Calculated properties

- alpha-beryllium iodide (space group Ibam), Be-site Fe: r²SCAN+rVV10 with HSE06 band edges zero phonon line (hole capture at charge -1) 3.31 eV, relaxation energy (hole capture at charge -1) 0.54 eV, mean phonon energy (hole capture at charge -1) 33 meV, lower bound on the Huang Rhys factor (hole capture at charge -1) 16.6, classical barrier to nonradiative capture (hole capture at charge -1) 3.53 eV, emission peak if radiative (hole capture at charge -1) 2.77 eV
- Po0.371Pt0.629S2 (space group P-3m1), disordered solid solution: r²SCAN+rVV10 formation energy -0.24 eV/atom